Li2HfO3 [C2/c], (110) surface; r2SCAN; γ_surf: 1.04 J/m2
Ba3LaBi2 [Immm], (001) surface; PBE; γ_surf: 0.27 J/m2
RuH [Fm-3m], (311) surface; r2SCAN+rVV10; γ_surf: 2.22 J/m2
BaMgSbH [P3m1], (01-12) surface; r2SCAN+rVV10; γ_surf: 0.73 J/m2
CaPt [Pm-3m, no. 221], (211) surface plane; r2SCAN+rVV10; γ_surf: 1.19 J/m2
ScBe3AlC3 [R3m], (01-18) surface; r2SCAN (remark: may be polar); γ_surf: 1.60 J/m2
LiCuTa2S4 [R-3m], (0001) surface; r2SCAN; γ_surf: 0.66 J/m2
half-Heusler CaAuBi, (100) surface plane; r2SCAN+rVV10; γ_surf: 0.83 J/m2
ThBi [Pm-3m], (211) surface; r2SCAN; γ_surf: 0.79 J/m2
Rh3Ir2Sn2P [I4mm, no. 107], (001) surface plane; r2SCAN; γ_surf: 0.54 J/m2
MgCuAs [F-43m, no. 216], (100) surface plane; r2SCAN; γ_surf: 0.87 J/m2
BaAlSi [P-6m2], (10-11) surface; r2SCAN+rVV10; γ_surf: 0.79 J/m2
Pd6P [P4/mmm, no. 123], (111) surface plane; r2SCAN; γ_surf: 1.49 J/m2
SiO2 (silica) [C2/m, no. 12], (11-1) surface plane; r2SCAN+rVV10 (remark: may be polar); γ_surf: 1.63 J/m2; vs lab value: SiO2 (amorphous, fused silica): mean surface energy 0.3 J/m² (approximate, solid-vapour)
CsCaAs [P4/nmm, no. 129], (001) surface plane; r2SCAN+rVV10; γ_surf: 0.22 J/m2
Pt2B2O [I4/mmm, no. 139], (114) surface plane; PBE; γ_surf: 1.31 J/m2